Formula	Symmetry	System	Functional	Remark	Result
hafnium zirconium tin sulfide HfZrSnS6	Cm	-1% biaxial strain in the (001) plane	r2SCAN+D3(BJ)	without LO-TO splitting	ω_max(Γ) 346 1/cm
Lu2BiSbO8	C2	-	r2SCAN+D3(BJ)-ATM	-	formation energy per atom -2.40 eV/atom
NaRhSe2	R-3m	-	rev-vdW-DF2	-	average volume per atom 20.4 A^3/atom
Ba-Ca-La-Ir compound BaCa2LaIr	P4/mmm	-	optB88-vdW	doubtful: it includes the strain energy of another functional's geometry	formation energy per atom -0.35 eV/atom
cobalt platinum fluoride CoPtF6	R-3	+1.6% biaxial strain in the (10-10) plane, other dimensions held	PBEsol	without LO-TO splitting	ω_max(Γ) 542 1/cm
indium aluminum bismuth antimonide In4AlBi2Sb3	P1	-	LDA	doubtful: it includes the strain energy of another functional's geometry	formation energy per atom -0.04 eV/atom
niobium molybdenum nitride NbMoN	P4/nmm	-	PBEsol+DMFT	-	maximum dynamically screened moment of a d shell in the paramagnetic state 0.042 μ_B; max. instantaneous d moment 1.724 μ_B; quasiparticle mass enhancement 1.098
Zr3Ga	Pm-3m	-	HSE06	-	average volume per atom 20.5 A^3/atom
CaZn2SO6	R-3	-	r2SCAN+D3(BJ)	without LO-TO splitting	ω_max(Γ) 743 1/cm
silver chloride AgCl	P63/mmc	-	HSE06	-	wavenumber of the lowest-lying optical phonon at the Brillouin zone centre (negative if imaginary) -69.82 1/cm
Ge2Si	Imm2	-	vdW-DF-cx	-	computed smallest direct gap 1.088 eV
GaAl2BSb4	Pmm2	-	PBEsol	-	average volume per atom 25.9 A^3/atom